{"formula": "interstitial H near the interface of amorphous Y2O3 on amorphous SiO2", "case": "1.3 Å into the amorphous SiO2 from interface 1, bonded to 1 O at charge +1, bonded to 1 Si at charge -1", "xc": "HISS", "remark": "one site in one model; a metastable level in HSE06; includes a wider rearrangement of the stack; not converged with the cell's size; the same calculation in HSE06 missed its lab check", "trap energy E_T − E_V for the 0/-1 transition, with respect to the a-Y2O3 valence band [eV]": 1.31}